Calculated properties

## Al4RuLaSi2 [P4/mmm]
DFT-r2SCAN results
bare intraband plasma frequency ħω_p: 3.59 eV
minimum principal-axis bare plasma energy ħω_p,min: 2.72 eV
lowest plasmon excitation energy: 15.69 eV
negative of the ratio of the real to the imaginary part of the permittivity at 633 nm: 0.01
opaque-surface solar absorptance α_sol: 42 %
VLT (10 nm film): 23 %

## Ti2TcGa [P4/mmm]
DFT-r2SCAN results
bare intraband plasma frequency ħω_p: 3.04 eV
minimum principal-axis bare plasma energy ħω_p,min: 2.91 eV
lowest plasmon excitation energy: 15.90 eV
opaque-surface solar absorptance α_sol: 45 %
VLT (10 nm film): 14 %
spectral width of the indefinite-permittivity range: 0.00 eV